Computed values

crystal & space group & case & theory & remark & result & experimental value \\
\hline
Ta₂AlC MAX phase & P6₃/mmc, No. 194 & - & PET-OMat-S (machine-learned potential) & - & E_f -0.56 eV per atom & - \\
Mn₂AuS₄ & Fd3̄m, No. 227 & point defect Ag(Au), 1 in 4 & DFT (PBEsol) & - & energy of substitution -0.20 eV & - \\
Zr2Rh3Si & R-3m & neutral Si-on-Rh antisite, 24-atom cell & r2SCAN meta-GGA & - & displacement d_max of the most displaced host atom 0.141 Å & - \\
Cr2GaC MAX phase & P63/mmc & Zr substituting for Ga, 25% Zr & PBEsol+DMFT & - & long-time d-shell moment in the paramagnet (maximum over sites) 0.395 Bohr magnetons; largest instantaneous d-electron local moment 1.959 Bohr magnetons & - \\
La3BiSe2 & P-3m1 & (10-10) surface, 7.6 Å film & DFT-LDA & - & E_vac − EF 3.29 eV & - \\
Ca₄YSe₅ (100) & I4/m, No. 87 & 9.2 Å film & DFT (PBEsol) & - & theoretical Eg 0.00 eV & - \\
Pd₇BiTe₂ & I4/mmm, No. 139 & - & DFT (PBEsol) & without LO-TO splitting & top zone-centre optical mode 193 cm⁻¹ & - \\
alpha-CaF₂ (311) & - & 8.2 Å film & HSEsol & - & theoretical minimum direct energy gap 7.390 eV & bulk CaF2 (fluorite, Fm-3m): smallest direct gap = 11.7 eV (single crystal, Γ15-Γ1 interband transition, above exciton peak, reflection spectra) \\
CsTlZn₂Sb₂ (112̄0) & P3̄m1, No. 164 & 4.5 Å film & HSE06 hybrid DFT & - & theoretical Eg 1.51 eV & - \\
TiIrAl₂ (100) & I4̄m2, No. 119 & 5.8 Å film & r2SCAN+SOC & doubtful: it includes the strain energy of another functional's geometry & specific surface energy 2.00 J m⁻² & - \\
In₄Ga₂AlAs₇ & Cm, No. 8 & neutral point defect V(As) (site 1 of 7), 42-atom cell & HSE06 hybrid DFT & doubtful & net spin magnetisation per cell 0.500 Bohr magnetons; largest single-site spin moment (m_max) 0.068 Bohr magnetons & - \\
Sr4Zn & I4/mmm & neutral Sr vacancy (13-fold site), 25-atom cell & HSE12s & - & average DOS within approximately ±0.4 eV of the Fermi level 1.034 states/eV per atom & - \\
CsNaHgTe2 & I-4m2 & - & HSE06 hybrid DFT & - & theoretical minimum direct energy gap 1.143 eV; hole effective mass mh* harmonically averaged over directions 0.335 mₑ & - \\
rhombohedral BiFeO₃ & R3c, No. 161 & point defect Ta(Bi), 1 in 8 & optB88-vdW & doubtful: the moment doesn't fit the electron count, so bands are partly filled on this k-mesh & net spin magnetisation per cell 1.198 Bohr magnetons; largest single-site spin moment (m_max) 3.639 Bohr magnetons & - \\
Ta₂Nb₂CN₃ (112̄0) & P3̄m1, No. 164 & 7.7 Å film & HSE06 hybrid DFT & - & E_vac − EF 4.02 eV & - \\
W₂VMoS₂Te₅Se & P1, No. 1 & - & r2SCAN+D3(BJ) & - & average nearest-neighbor distance around V (CN = 6) 2.591 Å & - \\
Ru3NiAl6 & Amm2 & neutral Ru vacancy (next to 9 Al, 4 Ni and 1 Ru), 30-atom cell, from the pure elements & DFT-LDA & doubtful: it includes the strain energy of another functional's geometry & formation energy E_f 1.65 eV & - \\
CaTa₂O₆ & C2/m, No. 12 & neutral point defect Ta(Ca), 36-atom cell, from the pure elements & r2SCAN meta-GGA & - & formation energy E_f 6.07 eV & - \\
Zr₆C₅ & C2/m, No. 12 & neutral point defect V(C) (site 1 of 3), 33-atom cell & r2SCAN meta-GGA & - & mean outward relaxation of the nearest neighbours around the defect 0.084 Å; displacement d_max of the most displaced host atom 0.120 Å & - \\
Hf₂CoCuGe₂ & P3m1, No. 156 & - & r2SCAN meta-GGA & - & average DOS within approximately ±0.2 eV of the Fermi level 0.231 states/eV per atom & - \\
SnAs & P63/mmc & (10-10) surface, 13.7 Å film & PET-OMAD-S (machine-learned potential) & - & specific surface energy 0.48 J m⁻² & - \\
fluorite-type FeSi₂ (110) & - & 3.8 Å film & DFT-LDA & - & average DOS within approximately ±0.2 eV of the Fermi level 0.547 states/eV per atom & - \\
Ta₂W₂S₇Te & P1, No. 1 & neutral point defect V(W) (6-fold site), 24-atom cell, from the pure elements & PET-OMAD-S (machine-learned potential) & doubtful: it includes the strain energy of another functional's geometry & formation energy E_f 5.35 eV & - \\
Zn₃CuO₄ & Pm3̄m, No. 221 & - & vdW-DF-C09 & - & isotropic aggregate VS 3.291 km/s; Debye temperature from elastic constants 519.1 K & - \\
zinc-blende HgSe & - & point defect Be(Hg), 1 in 16 & r2SCAN+SOC & - & energy of substitution -0.91 eV & - \\
SnZrNb₂S₈ & P3m1, No. 156 & neutral point defect S(Sn), 48-atom cell & r2SCAN+D3(BJ) & - & mean outward relaxation of the nearest neighbours around the defect -0.088 Å; displacement d_max of the most displaced host atom 0.091 Å & - \\
CoIn4 & Pm-3m & - & HSE06 hybrid DFT & - & theoretical Eg 0.00 eV & - \\
TeI₄ & P1̄, No. 2 & point defect Cl(I) (1-fold site), 1 in 24 & HSE06+D3(BJ) & - & theoretical largest energy gap near the Fermi level 2.153 eV; theoretical energy gap between occupied and unoccupied states 2.153 eV & - \\
MgVGe & P4/nmm, No. 129 & - & r2SCAN meta-GGA & - & average DOS within approximately ±0.4 eV of the Fermi level 0.527 states/eV per atom & - \\
pyrite-type PbO₂ & Pa3̄, No. 205 & point defect Ru(Pb), 1 in 8 & mBEEF & doubtful: the moment doesn't fit the electron count, so bands are partly filled on this k-mesh & net spin magnetisation per cell 2.468 Bohr magnetons; largest single-site spin moment (m_max) 1.737 Bohr magnetons & - \\
TiCu₂ (101̄0) & P6₃/mmc, No. 194 & 12.5 Å film & r2SCAN meta-GGA & - & average nearest-neighbor distance 2.512 Å; vertical distance between the film's topmost and bottommost nuclei 11.27 Å; min. internuclear distance 2.344 Å & - \\
Pb4CdTe5 & - & (100) film, about 8 Å thick ({322} on the underlying cubic axes) & DFT (PBEsol) & - & IP 4.59 eV & - \\